At the rev-vdW-DF2 level, SiCl$_{4}$ adsorbate on delta-Ni$_{2}$Si(100) indexed with b < a < c, Ni termination, precovered with Si at 13.4 nm⁻² (surface cell area 1.05 nm²) shows a q$_{Bader}$(ads) of -0.05 e, a work function change upon adsorption, ΔΦ of -0.12 eV and a top harmonic vibrational frequency of the adsorbed species of 596 cm-1.

According to HSEsol, Al on Si's site next to a vacancy of Si in diamond cubic Si (Fd-3m) (in its lowest form at each charge) (remark: the spin is unsure) has a relaxation volume at charge -1, Fermi level at the top of the valence band of -21.7 Å3, a relaxation volume (charge state -1, electron reservoir at the CBM) of -19.0 Å3, a formation energy shift per percent of tensile biaxial (001) strain, q = -1, at E$_{F}$ = E$_{V}$ of 169 meV/%, a minimum ∂E$_{form}$/∂ε over orientations, uniaxial tension along [110] with lateral relaxation, charge state -1, Fermi level at E$_{v}$ of 18 meV/% and a max ∂E$_{form}$/∂ε for [110] uniaxial stress, tension positive, maximum taken over orientations, charge state q = -1, ε$_{F}$ = VBM of 139 meV/%.

At the PBEsol ΔSCF on r2SCAN+rVV10 geometries level, a surface Zn atom (bonded to 3 S, and to O of the adsorbate; 2.0 Å below the adsorbate-free surface's top heavy atom) beside reacted O3 (split into 3 × O (on S and Zn)) on bare zinc-blende ZnS(110) (coverage 0.82 per nm²) (remark: its lab check passed, but had no case like this; other products may be lower) shows a binding energy offset of the zinc 2p3/2 photoemission peak from the substrate's own peak of 0.07 eV.

According to RPBE, in-plane P diffusion at the Rh(111)/TiN(111) coincidence interface (N-terminated TiN) (16:13 lattice match, 13.9° rotation, strains of -0.4% and -0.4% in TiN) (remark: the same calculation in r2SCAN missed its lab check; an idealized interface) has a Q ∥ [-101] (incl. any defect formation) of 1.19 eV, a Q ∥ [1-21] (incl. any defect formation) of 1.19 eV, an activation energy in the easiest direction minus the bulk value of -0.71 eV and an activation energy in the easiest direction minus the bulk value, plus the segregation energy of -1.83 eV.

At the binary-encounter-Bethe (BEB) theory on G0W0 levels//ωB97X-D3(BJ) level, gaseous SiHBr3 (name: tribromosilane) (remark: this method missed its lab check) shows a peak value of the total electron ionisation cross-section Q$_{ion}$ of 15.9 Å².

At the r2SCAN on HSE06 geometries level, Rh on Ti's site in tetragonal SrTiO3 (I4/mcm) (charge +1, spin 1, about C1 symmetry, nucleus: Sr with 12 O at 2.66 to 2.86 Å, 3.38 Å from the atom with the most spin) (remark: some of the distortion may be the host's own; the isotropic part lacks core polarization) shows an isotropic ⁸⁷Sr hyperfine coupling constant of -1.33 MHz and a ⁸⁷Sr anisotropic hyperfine coupling b (A∥ = a + 2b) of -0.26 MHz.

At the r²SCAN level, cleavage through a sheet of Pb on Mo sites in the (100) plane of Mo (Im-3m) (2.52 Pb per nm² or 1 per 4 primitive cells of the plane, neutral cell, cut between atomic planes 1.58 Å apart) (remark: r2SCAN probably overstates the clean faces' magnetism) shows a tensile stress across the cleavage plane when rigidly opened by 0.25 Å of 25.4 GPa, a tensile stress across the cleavage plane when rigidly opened by 0.45 Å of 33.0 GPa, a tensile stress across the cleavage plane when rigidly opened by 0.65 Å of 34.8 GPa, a tensile stress across the cleavage plane when rigidly opened by 0.9 Å of 32.4 GPa and a tensile stress across the cleavage plane when rigidly opened by 1.4 Å of 22.8 GPa.

According to a mean-field microkinetic model on rev-vdW-DF2 (worse than guessing on published processes), thermal ALD of RuAl on Al/Ru-terminated RuAl(110) from Ru(EtCp)2, then Al(CH3CH(CH2)CH3)3 (doses: 10 Pa for 2 s then 100 Pa for 10 s, with 5 s purges) (remark: this model missed its lab check; the model has no sink for the precursor's carbon, so any that stays limits growth; no growth of RuAl, with solid C favoured; that may be false, as this functional puts deposition too far uphill; the co-reactant alone keeps depositing its own metal) has a net per-cycle Al growth at 200 °C of 0.050 atoms/nm² and a net per-cycle Ru growth at 200 °C of 0.00 atoms/nm².

According to r²SCAN, an O atom (bonded to 1 In and 3 Zn; to 1 In and 2 Zn without the defect; 3.88 Å from the defect) at an O vacancy (charge +2; the missing O was bonded to 1 In and 2 Zn; nearest metals Zn at 2.0 Å, Zn at 2.4 Å, In at 2.7 Å, Ga at 3.1 Å and Ga at 3.5 Å) in a-In–Ga–Zn–O with cation ratio In:Ga:Zn = 1:1:2 (remark: such values missed their lab check; a learned potential made the glass) has a NQCC C_Q for ¹⁷O of -3.83 MHz and an electric-field-gradient (EFG) asymmetry η of 0.88.

At the rev-vdW-DF2 level, H elimination from adsorbed Rh(hfac)(CO)$_{2}$, Rh(hfac)(CO)$_{2}$* → Rh(CF$_{3}$C(O)CC(CF$_{3}$)O)(CO)$_{2}$* + H*, on Rh(211) at an Si precoverage of 4.5 nm⁻² (1.78 nm² cell, hfac: hexafluoroacetylacetonate) shows a TS C···H distance (bond cleavage) of 1.56 angstrom, a magnitude of the imaginary vibrational wavenumber at the saddle point, slab kept rigid of 884 cm-1, a transition-state net Bader charge of the adsorbate of -2.36 e and an E$_{ZPE}$(TS) − E$_{ZPE}$(IS) of -0.17 eV.

At the HSE06 on r2SCAN geometries level, a Ga atom (bonded to 4 O at 1.82 to 1.90 Å) in amorphous oxide of Ga and Zn in the atomic ratio 2:1 (defect-free quenched configuration #6) (remark: such values missed their lab check; a learned potential made the glass) shows a ⁷¹Ga quadrupole coupling C_Q (eQV_zz/h) of -16.6 MHz.

At the r2SCAN-D4/SMD//B3LYP-D4 with 12 explicit outer waters level, the ligand substitution [Fe(C$_{2}$H$_{8}$N$_{2}$)(H$_{2}$O)$_{4}$]²⁺ + C$_{2}$H$_{8}$N$_{2}$ ⇄ [Fe(C$_{2}$H$_{8}$N$_{2}$)$_{2}$(H$_{2}$O)$_{2}$]²⁺ + 2 H$_{2}$O in aqueous medium (ligand, in any protonation state: ethylenediamine) (remark: the same calculation in ωB97M-V/SMD missed its lab check; the method's mean absolute error on like measurements is 2.9 log units; a structure keeps a stray imaginary mode) shows a lg K for complex formation at 25 °C of 6.8.

At the LAK on r2SCAN geometries level, Br-doped wurtzite CdS (P6₃mc) with Br on 1.39% of the S sites (2.8×10²⁰ cm⁻³) (without spin-orbit coupling, r2SCAN+rVV10 cell size and shape kept as before doping, periodically spaced neutral dopants) (remark: not checked against measurements) shows a valence band edge shift due to doping (lowest split component) of -0.244 eV, a spectral weight of the lowest VBM-derived level of 9 %, a doping shift ΔE$_{v}$ of the second-lowest-energy component of the split VB edge of 0.003 eV and a spectral weight of the second-lowest VBM-derived level of 90 %.

At the PBE0-D3(BJ) on r2SCAN+rVV10 geometries level, the reaction Al-O + HBr → Al-Br + H-O of one molecule with one Al-O bond in amorphous Al3O3N (at one 1.79 Å bond picked as typical, with the attacked Al bonded to 2 O and 2 N, and the leaving O to 3 Al at angles of 119° and 139° to the bond) (remark: the same calculation in r2SCAN+rVV10 missed its lab check on reaction energies; a learned potential made the glass; other bonds change too; the search is unsure in glasses with a metal; the molecule falls apart with no barrier; includes a lasting rearrangement of the glass) shows a reaction energy relative to the gas-phase molecule and the pristine glass (negative = exothermic) of 3.36 eV.

At the HSE06 + one-dimensional multiphonon theory level, vanadium replacing Si in sinoite (Si$_{2}$N$_{2}$O) (total magnetization (μB): 2 for q = -1, 3 for q = -2) (remark: such values missed their lab check badly, and real capture can be far faster) shows a direct multiphonon electron capture cross-section at 300 K, charge state -1 of 3.3e-21 cm², a direct multiphonon electron capture cross-section at 150 K, charge state -1 of 1e-22 cm², a direct multiphonon electron capture cross-section at 450 K, charge state -1 of 1.9e-20 cm², a direct multiphonon electron capture coefficient at 300 K for the defect in charge state -1 of 5.7e-14 cm³/s and an activation energy of the electron capture cross-section near 300 K, charge state -1 of 0.12 eV.

According to PBEsol on HSE06 geometries, Nb replacing Hf next to Al replacing Hf in monoclinic HfO$_{2}$ (charge +1, spin 1/2, about C1 symmetry, nucleus: Hf with 7 O at 2.03 to 2.32 Å, 2.32 Å from the atom with the most spin) (remark: a lower, rearranged state exists; the isotropic part lacks core polarization) has a Hf-177 isotropic HFCC of -11.6 MHz and a ¹⁷⁷Hf anisotropic hyperfine parameter b (A∥ = a + 2b) of -0.51 MHz.